Task: estimate the r2SCAN result for RbCdInI4Br2 (space group C2).
Answer: enthalpy of formation -1.16 eV/atom

Q: What does PBEsol give for Ir5Co4 (space group I4/mmm) (remark: not the ground state)?
A: The enthalpy of formation is 0.08 eV/atom.

Task: estimate the HSE06 result for Sc10FeRu (space group P-1).
Answer: enthalpy of formation -0.10 eV/atom

Q: What does MACE-MPA-0 (machine-learned potential) give for Ca3Bi3As2PSe3 (space group Cm)?
A: The enthalpy of formation is -0.85 eV/atom.